Calculated properties

Task: estimate the r²SCAN+rVV10 result for the reaction Hf(NMe2)4 → C8H23HfN4* + H* (by C-H scission; Hf(NMe2)4 = tetrakis(dimethylamido)hafnium) at a full inhibitor layer of pentanenitrile (bound by BuCN → C5H8N* + ½ H2; 2.7 per nm²), less one molecule per cell, on W(110) (clean surface) (1.48 nm² cell) (remark: an unconfirmed saddle).
Answer: Bader charge on the reacting W atom in the transition state 0.21 e, Bader charge on the reacting C atom in the transition state 0.31 e and Bader charge on the reacting H atom in the transition state -0.22 e